Calculated properties

r2SCAN gives KNbWO6 (potassium niobium tungsten oxide) (Ima2, no. 46) a ΔE_f of -2.59 eV/atom. r2SCAN gives Nb2Cr2Si2N7 (P-3m1, no. 164) a ΔE_f of -1.09 eV/atom. r2SCAN gives TiMn3Pt4 (Pm-3m) a ΔE_f of -0.68 eV/atom. PBE predicts that MgB2H2 (P-3m1, no. 164) has a ΔE_f of 0.06 eV/atom.